Simulation summary

crystal  symmetry  method  shortest Co–X distance (X in the first shell) [Å]  maximum distance from Co to its first-shell neighbors [Å]
CoAgTe4  No. 10  DFT-r2SCAN  2.552  2.602